First-principles data

Task: estimate the DFT-LDA result for a 2D sheet of MoTe$_{2}$ (+1% biaxial strain in its plane).
Answer: calculated band gap 1.16 eV

Q: What does vdW-DF-C09 give for FeCoF4 (Cmmm)?
A: The magnetic moment is 0.25 μB per atom.

Q: What does DFT (PBEsol) give for Cr$_{2}$ZrHfN$_{4}$ (Pmm2, no. 25)?
A: The density is 8.957 g/cm³, the mean distance to the nearest neighbour is 2.119 Å, the lattice constant a is 2.990 Å, the lattice constant b is 5.144 Å, the lattice constant c is 5.180 Å and the mean distance from the Cr site to its 6 nearest neighbours is 2.097 Å.

Q: What does DFT (PBEsol) give for Ru$_{5}$Ti$_{3}$ (Im$\bar{3}$m, no. 229) (on the lattice of Ti3Fe5)?
A: The mean distance to the nearest neighbour is 2.492 Å and the mean distance from the Ru site to its 8 nearest neighbours is 2.492 Å.